Simulation summary

| crystal | space group | theory | elastic Debye temperature [K] |
|---|---|---|---|
| Sn2CO6 | C2 | DFT-r2SCAN | 262.5 |